First-principles data

corundum (alumina), Al vacancy neighboring a N dopant on an O site (VAl–NO), charge -3, spin 1/2, about C1 symmetry, nucleus: Al with 5 O at 1.85 to 2.00 Å and 1 N at 1.89 Å, 1.89 Å from the atom with the most spin by DD-PBE0 on HSE06 geometries (remark: the isotropic part lacks core polarization) → ²⁷Al Fermi contact coupling A_iso -29.4 MHz, b(²⁷Al) = (A_∥ − A_iso)/2 0.62 MHz
wurtzite ZnO(10-10) with 11.9 H/nm² adsorbed on the bare surface, 1.34 nm² cell by RPBE//r2SCAN+rVV10 → vacuum level offset between the modified and unmodified surfaces (modified minus unmodified), referenced to the bulk-like region of the slab 0.75 eV